Simulation summary

* gaseous YH(NMe2)2, name: bis(dimethylamido)hydridoyttrium: ωB97M-V without VV10//ωB97X-D3(BJ) (remark: not checked against measurements) isotropic static electronic polarizability 17.7 Å³